Zr₃AlO (No. 63) by r²SCAN => imaginary part of the dielectric constant due to interband transitions at 3 eV 13, imaginary part of the dielectric constant due to interband transitions at 5 eV 7.5
Cu₃Se₂S (No. 9) by r²SCAN => Vzz(S) 0.37 ×10²¹ V/m², EFG asymmetry parameter η at the S site 0.99, absolute value of eQV_zz/h at the sulfur nucleus 0.620 MHz, max. NQR freq. (S) 0.357 MHz
NdCdTl (P63/mmc) by r²SCAN => Vzz(Cd) 9.54 ×10²¹ V/m², EFG asymmetry parameter η at the Cd site 0.00, Vzz(Tl) 13.2 ×10²¹ V/m², EFG asymmetry parameter η at the Tl site 0.00
Nd2(C3H2O6)3·6H2O (R32) by r2SCAN+rVV10 (remark: 4f levels left out) => bandgap pressure coefficient αP -48.1 meV/GPa, calculated band-gap deformation potential dE_g/d ln V 1.86 eV, calculated derivative of the smallest direct gap with respect to ln V 1.93 eV, inverse volume compressibility 38.6 GPa
ordered Sr₀.₅Ca₀.₅CuGe (No. 164) by r²SCAN => average volume per atom 21.9 Å³/atom
SrCaMnS₃ (No. 62) by r²SCAN => average electron effective mass 0.75 m₀
BaRu₂O₆ (No. 55) by r²SCAN => Vzz(Ba) 10.9 ×10²¹ V/m², EFG asymmetry parameter η at the Ba site 0.17, absolute value of eQV_zz/h at the barium nucleus 62.2 MHz, max. NQR freq. (Ba) 31.2 MHz, Vzz(Ru) 2.51 ×10²¹ V/m², EFG asymmetry parameter η at the Ru site 0.74
RbRh₅S₈ (No. 12) by r²SCAN => mean Bader effective charge QB of Rb 0.84 e, mean Bader effective charge QB of Rh 0.61 e, mean Bader effective charge QB of S -0.49 e
Ba4CaZr5O15 (Cmmm) by r2SCAN + spin-orbit coupling => energy separation of the spin-split valence bands 0.00 meV, spin-splitting coefficient αVB 0.00 eV Å, split-off gap in the conduction band 0.080 eV, spin-splitting energy ΔE (CB) 0.00 meV, conduction-band spin-splitting coefficient α 0.00 eV Å
Ag₅TeS₆ (No. 12) by r²SCAN => E_f -0.04 eV atom⁻¹
MoPd₅Au₂ (No. 139) by r²SCAN => average QTAIM atomic volume of Mo 13.4 Å3, average QTAIM atomic volume of Pd 15.2 Å3, average QTAIM atomic volume of Au 17.6 Å3
CsTiSeS₂ (No. 2) by HSE06 => calculated smallest direct gap 1.82 eV, calculated band gap with SOC 1.79 eV